Computed values

rock-salt MnO [Fm-3m], (110) surface, 9.4 Å film
functional: PW91
remark: not the ground state
average DOS within approximately ±0.2 eV of the Fermi level: 0.581 states/eV per atom
spin polarization around the Fermi energy: 20.37 %
largest single-site spin moment (m_max): 4.253 μB

B19 PtTi [Pmma, orthorhombic], (001) slab, 19.3 Å thin film
functional: PW91
average DOS within approximately ±0.2 eV of the Fermi level: 1.001 states/eV per atom

Pd2GeSi [Pmn21, orthorhombic], (100) slab, 3.5 Å thin film
functional: PBE
average DOS within approximately ±0.2 eV of the Fermi level: 0.464 states/eV per atom

VTaP2 [Imm2, orthorhombic]
functional: PBEsol
remark: doubtful
average DOS within approximately ±0.2 eV of the Fermi level: 0.212 states/eV per atom

monoclinic Cr3Se4 [C2/m], (001) surface, 17.2 Å film
functional: PBEsol
average DOS within approximately ±0.2 eV of the Fermi level: 0.368 states/eV per atom
spin polarization around the Fermi energy: 95.30 %
largest single-site spin moment (m_max): 3.619 μB

fcc lanthanum metal [Fm-3m, cubic], (001) slab, 15.4 Å thin film
functional: r2SCAN
remark: doubtful
average DOS within approximately ±0.2 eV of the Fermi level: 1.639 states/eV per atom

NiPdSi2 [P21/m, monoclinic], (110) slab, 8.6 Å thin film
functional: LDA
average DOS within approximately ±0.2 eV of the Fermi level: 0.329 states/eV per atom

CrWN2 [I4mm, tetragonal], (110) slab, 5.9 Å thin film
functional: LDA
remark: doubtful: the k-mesh, or the interpolation on it, may be too coarse
average DOS within approximately ±0.2 eV of the Fermi level: 0.436 states/eV per atom